Calculated properties

DFT-r2SCAN predicts that Hf2TiC3 (Immm) has a density of 10.38 g/cm³, an energy above competing phases of 48 meV/atom, a cohesive energy of 7.71 eV/atom and a states at Fermi level of 0.13 per eV per atom.

r2SCAN+rVV10 gives V3PaO6 (R3) a volume of 11.4 Å³/atom.

DFT-r2SCAN gives the (211) surface of PdAg4Au4 (I4/mmm) a surface energy of 1.14 J/m2.

a test of r2SCAN+U's magnetic order (no splitting calculated) predicts that NiC2O4 (P21/c) (remark: not an altermagnet) has a mean altermagnetic splitting in HSE06 of 0.000 eV.